DFT results

DFT-r2SCAN run on ordered Hf0.4Zr0.6N in #139, neutral Hf-site vacancy, 50 atoms/cell finished: average displacement of first-nearest-neighbor atoms away from the defect site = 0.110 Å, maximum change in position of a host atom = 0.130 Å
DFT-PBEsol run on RhYH6 in #166, substitutional Ba on the Y site, 1 of 4 replaced finished: unit-cell parameter a = 4.503 Å, lattice parameter c = 11.52 Å, ⟨d⟩ from the doped site to its 12 NNs = 2.601 Å, relative variation of the volume per atom = 6.922 %
DFT-r2SCAN run on PtRh2Mg in #123, neutral Pt-site vacancy, 32 atoms/cell finished: average displacement of first-nearest-neighbor atoms away from the defect site = -0.025 Å, maximum change in position of a host atom = 0.075 Å
DFT-HSE06 run on Mg2TiO4 in P4122, Zr substituting for Ti, 1 in 4 (remark: doubtful: it includes the strain energy of another functional's geometry) finished: substitutional energy = -0.40 eV
DFT-PBEsol run on AuAg5Pd2Hf4 in #107 finished: average DOS within approximately ±0.4 eV of the Fermi level = 0.403 states/eV per atom, mixing enthalpy with respect to P4mm Hf2PdAu3 and P4mm Hf2PdAg3 = -3.513 meV per atom
MACE-MPA-0 (machine-learned potential) run on (10-10)-oriented GaAg2Ca surface in #166, 7.8-Å-thick slab finished: surface energy per unit area = 0.58 J m⁻²
DFT-PBEsol run on InNi2Mg in #194 finished: E_f = -0.17 eV/atom
DFT-r2SCAN run on Cr2WTa in #225, neutral Ta-site vacancy, 32 atoms/cell finished: average displacement of first-nearest-neighbor atoms away from the defect site = -0.053 Å, maximum change in position of a host atom = 0.053 Å
PET-MAD-S 1.6 (machine-learned potential) run on (010)-oriented Ir5Mo surface in #12, 3.8-Å-thick slab finished: surface energy per unit area = 3.02 J m⁻²
DFT-r2SCAN run on ZrTiAs, (100) film, about 8 Å thick, with V for the outermost Ti (remark: doubtful) finished: average DOS within approximately ±0.2 eV of the Fermi level = 0.624 states/eV per atom, near-E_F spin polarization = 5.26 %, maximum local spin moment = 2.568 μB
BEEF-vdW run on W3NbSe5Te3 in #156, substitutional Br on the Se site (site 3 of 5), 1 of 15 replaced finished: average DOS within approximately ±0.4 eV of the Fermi level = 0.433 states/eV per atom
PET-OMat-S (machine-learned potential) run on CoIrW2 in #123, neutral Co on the Ir site, 32-site supercell, all Δμ = 0 relative to the elemental phases finished: E_form = 0.80 eV